DFT results

DFT (PBEsol) predicts that Sn incorporated on the Ti sublattice in D022 TiAl₃ (I4/mmm) (sublattice concentration 1/9) has a mean density of states in a window of roughly ±0.4 eV centred on EF of 0.424 states/eV per atom.